Simulation summary

When a lone Ta adatom at a square-microfaceted A step on Hf(0001) is calculated with transition-state theory on PBEsol (remark: the same calculation in r2SCAN+rVV10 missed its lab check on barriers; functionals disagree on its spin; the prefactor is assumed, and may be tenfold off), the per-path rate constant for interlayer exchange down the step at 25 °C is 2.6e+07 s⁻¹, the per-path rate constant for interlayer exchange down the step at 100 °C is 2.2e+08 s⁻¹, the per-path rate constant for interlayer exchange down the step at 250 °C is 2.6e+09 s⁻¹ and the per-path rate constant for interlayer exchange down the step at 400 °C is 1e+10 s⁻¹.

When a Ga dangling bond with two Sb and one O back-bond near the Al2O3/Ga-terminated GaSb(001) interface (0.2 Å into the GaSb from interface 1, the upper cation-terminated (001) face of GaSb against Al2O3, total charge 0, reaction: Ga• + HF → Ga-F + H) is calculated with LC-ωPBE (remark: one path at one site in one model; an end point may not be fully relaxed; not checked against measurements), the reaction energy for infinitely separated reactants and products is 0.28 eV.

We ran PW6B95-D3(BJ)//ωB97X-D3(BJ) on the protolytic cleavage of a ligand from ReCl5 by (CH3)3CNH2 yielding Re((CH3)3CNH)Cl4 and HCl in the gas phase (remark: the same calculation in ωB97M-V missed its lab check on transition metals' reaction enthalpies; strong spin-orbit coupling is left out) and found that its heat of reaction ΔH at 298 K is -56.1 kJ mol⁻¹.

We ran ωB97M-V/SMD//B3LYP-D4 on the aqueous cleavage of the Si-O bond of Si(NH2)2(OH)-OSiH3 (a cluster model of silicon oxynitride) by H2PO4⁻ (3 further explicit waters, etchant at 1 mol/L, associative path) (remark: this method missed its lab check) and found that its electronic energy of the reactant complex relative to the isolated reactants is -54.3 kJ mol⁻¹, its ΔE_elec of TS1 (Si–O formation, H transfer) vs. separated reactants is -40.6 kJ mol⁻¹, its electronic energy ΔE of the addition intermediate referenced to the free reactants is -109.5 kJ mol⁻¹, its electronic energy of the second transition state (Si–O bond breaking with hydrogen transfer) with respect to the isolated reactants is -37.3 kJ mol⁻¹ and its electronic energy ΔE of the product complex referenced to the free reactants is -45.4 kJ mol⁻¹.

We ran r2SCAN on Sn diffusion along the coincidence interface of Mo(001) with TiN(001) (near-coincidence 8:9 cell, rotated through 45°, TiN layer under -0.7% and -0.7% in-plane strain) (remark: this method missed its lab check; an idealized interface) and found that its Ea along [010], with any defect formation energy included is 3.05 eV, its Ea along [-100], with any defect formation energy included is 3.05 eV, its change in diffusion activation energy from bulk to boundary (direction of lowest activation energy) is -1.10 eV and its Qgb,min − Q_bulk + E_seg is -2.42 eV.

We ran rev-vdW-DF2 on C2H5(ads) on Ru(0001) at a preadsorbed hfac coverage of 1.3 nm⁻² (1.59 nm² cell, hfac: hexafluoroacetylacetonate) (remark: this method missed its lab check on clean surfaces; the clean surface's cell may differ in width) and found that its ΔE_ads relative to the clean surface (positive = weaker adsorption) is -0.15 eV.

We ran r2SCAN on a substitutional Pt impurity at the Ba site in tetragonal perovskite BaTiO3 (remark: the perfect host is probably unstable at 0 K) and found that its platinum Bader net charge at a total defect charge of +6 is 1.76 e, its platinum Bader net charge at a total defect charge of +5 is 1.65 e, its platinum Bader net charge at a total defect charge of +1 is 1.13 e and its platinum Bader net charge at a total defect charge of 0 is 0.80 e.

We ran r²SCAN+rVV10 on a surface O atom (bonded to Al, and to Si of the adsorbate; 0.1 Å below the adsorbate-free surface's top heavy atom) beside the adsorbed product of the step O-H* + SiH3(NiPr2) → O-SiH3* + HNiPr2 on amorphous Al2O3 with 7.2 OH groups/nm² (θ = 0.90 nm⁻²) (remark: one small patch, and a learned potential made the glass; the surface is metastable, as it has a lower form; the product may have lower forms) and found that its O-Al bond distance is 1.73 Å and its length of the O-Si bond to the adsorbed species is 1.61 Å.

We ran B3LYP-D4/C-PCM on the transition state in the aqueous cleavage of the Ge-Se bond of GeH2(OH)-SeGeH3 (a cluster model of GeSe) by water (3 further explicit waters, in pure water, direct path with no adduct; at this point: Ge-O forms, Ge-Se breaks and H transfer) and found that its distance between the central Ge and the leaving Se is 2.956 Å, its unsigned wavenumber of the imaginary mode is 44 cm⁻¹, its d(Ge–O) of the forming bond is 1.899 Å and its angle of the bond being formed to the leaving-group bond is 175 °.

When an O atom (bonded to 3 Hf at 1.99 to 2.12 Å; 3.9 Å from the defect's centre; 3.3 Å into the amorphous HfO2 from the interface) at an O vacancy (charge +2; 2.1 Å into the amorphous HfO2 from the interface) in a stack of monolayer WS2 capped with amorphous HfO2 is calculated with HSE06 on HSE06+D3(BJ) geometries (remark: one small model of the interface; includes a wider rearrangement of the stack), the q_O (IAO, ground state) is -0.75 e.

When the reaction Zr(OCH3)2* + 2 F* → ZrF2(OCH3)2(g) at the added Zr atom (originally bonded to 6 F) on β-ZrF4(100) with one added ZrF4 unit (1.54 nm² cell) is calculated with HSE06-D3(BJ)//r²SCAN+rVV10 (remark: not checked against measurements), the energy to desorb the etch product is 2.27 eV.

When the etch step (*N)2(*NH)Sn(NH2) + HF(g) + H2O(g) → (*N)2(*NH)SnF + H2O(g) + NH3(g) (HF replacing NH2, with H2O as the proton's relay; Sn in place of the reacting Si atom) on NH2/NH-terminated β-Si3N4(0001) (6.0 NH2/nm², 6.0 NH/nm²) (1.50 nm² surface cell) is calculated with transition-state theory on HSE06-D3(BJ)//r²SCAN+rVV10 with a CCSD(T) cluster correction (remark: r2SCAN+rVV10 missed its lab check on barriers; a proton is already shared or passed in the adsorbed state; the products lie above the transition state), the log10 of the forward rate constant (s⁻¹) at 25 °C, starting from the adsorbed reactant is 5.3, the log10 of the forward rate constant (s⁻¹) at 250 °C, starting from the adsorbed reactant is 8.4 and the log10 of the forward rate constant (s⁻¹) at 600 °C, starting from the adsorbed reactant is 10.0.

When a defect pair of a substitutional Sn impurity at the Ga site and a substitutional Li impurity at the Ga site in β-Ga2O3 (charge 0, spin 1/2, on the Ga site with 6 O at a mean 2.00 Å and the Ga site with 6 O at a mean 2.00 Å, about C1 symmetry, nucleus: Ga with 4 O at 1.80 to 1.88 Å, 3.31 Å from the atom with the most spin) is calculated with PBEsol on HSE06 geometries (remark: the isotropic part lacks core polarization), the ⁶⁹Ga isotropic hyperfine coupling is -22.6 MHz and the b(⁶⁹Ga) (axial hf term, A∥ = a + 2b) is 0.66 MHz.

When Cu on La's site in hexagonal La2O3 (P-3m1) (charge +2, spin 1, about C1 symmetry, nucleus: La with 7 O at 2.33 to 2.78 Å, 2.78 Å from the atom with the most spin, mean of 2 alike) is calculated with HSE06 (remark: a lower, rearranged state exists), the Voronoi atomic spin population ρ is -0.004 electrons, the local p-channel spin population (PAW-sphere projection) is -0.001 electrons and the atomic d spin population ρd (PAW sphere) is -0.002 electrons.

When an O atom (bonded to 1 In and 3 Zn; 2.81 Å from the defect) at an O vacancy holding one H (charge -1; as H on metal; the missing O was bonded to 3 In and 1 Zn; nearest metals In at 2.0 Å, In at 2.0 Å, Zn at 2.3 Å, In at 2.5 Å and In at 3.7 Å) in In-Ga-Zn oxide (amorphous, 5:1:3 metal atomic ratio) is calculated with HSE06 on r²SCAN geometries (remark: such values missed their lab check; a learned potential made the glass; it may ionize in a larger cell; metals trap two of the electrons, and in HSE06 such forms are almost never as stable as charge +1), the ¹⁷O quadrupolar coupling constant C_Q is 2.77 MHz.

We ran HSE06 on Zr on Si's site next to Zr on Si's site in alpha-quartz SiO2 (P3221) (charge -1, spin 1/2, about C1 symmetry, nucleus: O with 2 Zr at 1.93 to 1.98 Å, 1.98 Å from the atom with the most spin) (remark: a lower, rearranged state exists) and found that its smallest-magnitude principal value of the ¹⁷O hyperfine tensor is 8.66 MHz, its intermediate-magnitude principal value of the ¹⁷O hyperfine tensor is 9.80 MHz, its principal component of A(¹⁷O) with the largest absolute value is -20.3 MHz and its A_iso^core(¹⁷O) is 4.70 MHz.

We ran LDA + Kubo-Greenwood on PBEsol geometries on randomly placed interstitial N atoms in CoSi (P213) (12.0 per 100 lattice sites, begun with parallel moments, atoms at rest, averaged over directions, two spin channels in parallel) (remark: not checked against measurements; spin mixing could raise it; unreliable and perhaps mostly an artifact, as the method gives even the perfect crystal a sizable resistivity; the host has few or slow carriers, so it may be off severalfold; not fully relaxed) and found that its residual electrical resistivity is 337 micro-ohm cm and its residual resistivity per unit defect concentration is 28 μΩ cm per % of sites.

We ran BEEF-vdW on rev-vdW-DF2 geometries on an ordered monolayer of the carboxylic acid C5H10O2 (R-COOH → RCOO* + ½ H2, R = butyl) on pristine (0001) facet of Re (4.36 molecules per square nanometre, with 2 in the computational cell) (remark: not checked against measurements) and found that its reaction energy per molecule relative to the uncoated surface and gas-phase molecules (negative = favorable) is -1.37 eV and its work function Φ of the uncoated substrate is 5.23 eV.

When the reaction MoH2Cp2* → MoHCp2* + H* on Si-terminated tetragonal MoSi2(112) precovered with 4.8 CH3 per nm² (surface cell area 1.65 nm²) is calculated with harmonic transition-state theory on rev-vdW-DF2 (remark: this method missed its lab check on clean surfaces' barriers; the surface itself rearranges; the layer rearranges into a higher form than its reference, and a lower one may exist; may be too fast, as any rise to the separated fragments isn't counted), the log10(kf/s⁻¹) at 200 °C is 3.5, the log10(kf/s⁻¹) at 300 °C is 5.0, the log10(kf/s⁻¹) at 400 °C is 6.1 and the base-10 logarithm of the reaction probability per incident gas molecule at 300 °C, if not blocked by the layer is -8.8.

When the Σ3 (111)/[1-10] STGB in RuAl crystallising in the CsCl type (pulled along its normal at 0 K with the lateral lattice held, 28-site bicrystal 4.2 Å across at its narrowest with boundaries 12 Å apart) is calculated with PBEsol (remark: not checked against measurements), the change in ideal tensile strength relative to the perfect crystal pulled the same way in its primitive cell is -10.0 %.

When MgZnO2(Pmc21):Zr_Mg 6.25%, 1.3×10²¹ cm⁻³ (non-SOC calculation, ordered alloy host at its undoped r2SCAN lattice constants, periodic neutral impurity array) is calculated with TASK on r²SCAN geometries (remark: not checked against measurements), the VBM energy of the doped crystal relative to the pristine VBM, after alignment at the host cores is -0.074 eV, the retained spectral weight at the valence band maximum (VBM) is 89 %, the percentage contribution of zirconium to the valence band maximum (VBM) is 0.1 %, the ΔE_CBM (doped minus undoped, host cores aligned) is -0.251 eV, the unfolded spectral weight of the conduction band minimum is 98 % and the fraction of the conduction band edge state on zirconium is 1.7 %.

When Mn on Zr's site in monoclinic ZrO2 (P21/c) (charge -2, spin 5/2, about C1 symmetry, nucleus: Zr with 7 O at 1.97 to 2.33 Å, 3.85 Å from the atom with the most spin) is calculated with r²SCAN on HSE06 geometries (remark: hardly checked against measurements for such a metal; the isotropic part is numerically unsure by about 3 MHz; the isotropic part lacks core polarization; in a test radical the isotropic part was over 25% off the all-electron value), the ⁹¹Zr isotropic hyperfine coupling constant is -1.08 MHz.

We ran LAK on r²SCAN geometries on AlSb (F-43m) with Sn on 3.12% of the Al sites (5.4×10²⁰ cm⁻³) (periodic array of neutral dopants, at the undoped r2SCAN+rVV10 lattice, no spin-orbit coupling) (remark: not checked against measurements; its carriers are neither clearly free nor bound) and found that its VBM energy of the doped crystal relative to the pristine VBM, after alignment at the host cores is -0.018 eV, its retained spectral weight at the valence band maximum (VBM) is 99 %, its percentage contribution of tin to the valence band maximum (VBM) is 1.0 % and its valence band edge spin splitting (minority minus majority) is 0.008 eV.

We ran PBEsol on r²SCAN geometries on a substitutional Ge impurity at the Al site in trigonal Ni2Al3 (P-3m1, trigonal) (energetically preferred site among the inequivalent ones) (remark: not checked against measurements) and found that its solution energy of Ge relative to bulk Ge and bulk Al is 0.28 eV.